## HISr, sheet
DFT-PBEsol results
electron affinity: 2.62 eV

## In2S2Se in R-3m, #166, sheet, 2-layer stack
DFT-PBEsol results
remark: doubtful: the cells may differ in a second way, such as a distortion that only some of them made, so their differences needn't come from the stated change
electron affinity: 5.38 eV

## Ca2Na3O6Ta in Fddd, #70, (001) surface plane, 9.8 Å thick film
HSEsol results
electron affinity: 0.76 eV

## ordered Rb0.5K0.5C in Pnma, #62, (010) surface plane, 11.4 Å thick film
DFT (LDA) results
electron affinity: 1.02 eV

## SSe2TeZn4 in R3m, #160, (11-20) surface plane, 8.0 Å thick film
r2SCAN+D3(BJ) results
electron affinity: 3.40 eV

## CoC4N2H8O4 in C2/m, sheet, 1 layer
r2SCAN+D3(BJ) results
electron affinity: 3.38 eV

## CdZn3S3Se in Cm, (010) surface, 7.8 Å film
DFT-r2SCAN results
electron affinity: 3.57 eV

## Pb3S2Se in P21/m, #11, (010) surface plane, 4.2 Å thick film
TASK results
electron affinity: 2.15 eV

## AsCdGeP in Cc, #9, (010) surface plane, 12.4 Å thick film
DFT-HSE06 results
electron affinity: 4.19 eV

## LiInSe2 in R-3m, (11-20) surface, 11.7 Å film
optB88-vdW results
electron affinity: 4.42 eV

## ordered Zr0.5Ti0.5S2, hafnium atom occupying a zirconium lattice site (HfZr) in a sheet, 1/6 substitution
DFT-r2SCAN results
electron affinity: 5.68 eV

## As5B4Ga in Imm2, #44, (100) surface plane, 6.9 Å thick film
PBEsol+D3(BJ) results
electron affinity: 4.68 eV

## ordered InP0.8Sb0.2 in Cm, #8, (010) surface plane, 6.4 Å thick film
DFT-r2SCAN results
electron affinity: 4.46 eV

## CsVO3 in Pbcm, (010) surface, 18.2 Å film
TASK results
electron affinity: 2.53 eV

## scheelite-type KO4Tc, (001) surface plane, 12.6 Å thick film
DFT-HSE06 results
electron affinity: 3.96 eV

## MgN4WZn2 in I-42m, #121, (100) surface plane, 4.7 Å thick film
N12 results
electron affinity: 4.94 eV

## K2PbSSe in P21/m, #11, (010) surface plane, 6.5 Å thick film
HISS results
electron affinity: 1.43 eV

## Fr2I4Sn in I4/mmm, #139, (100) surface plane, 12.3 Å thick film
DFT-PBEsol results
electron affinity: 3.33 eV

## CdNaS3Sb in C2/c, #15, (110) surface plane, 8.5 Å thick film
LAK results
electron affinity: 4.03 eV

## Pb4SSe2Te in R3m, #160, (11-20) surface plane, 4.3 Å thick film
DFT-PBEsol results
electron affinity: 3.33 eV

## ClCr2ISe2 in Pmm2, #25, sheet, 2-layer stack
r2SCAN+rVV10 results
remark: doubtful
electron affinity: 6.41 eV

## F2O2Rb in C2/m, #12, (010) surface plane, 8.8 Å thick film
DFT-PBEsol results
electron affinity: 5.28 eV

## trirutile NiO6Sb2, (100) surface plane, 7.0 Å thick film
HISS results
electron affinity: 5.88 eV

## AuLiS2 in C2/m, #12, (100) surface plane, 6.7 Å thick film
AM05 results
electron affinity: 5.31 eV